| compound | space group | case | theory | remark | trap level E_t − E_v (+/2+) [eV] | trap depth E_c − E_t (+/2+) [eV] | trap level E_t − E_v (0/+) [eV] | trap depth E_c − E_t (0/+) [eV] |
|---|---|---|---|---|---|---|---|---|
| MgSn2O5 | Cmcm | oxygen vacancy defect, at (0, 0.05, 0.12), Wyckoff 8f | DD-RSH-CAM | further charges may be stable | 3.84 | 1.39 | 3.98 | 1.25 |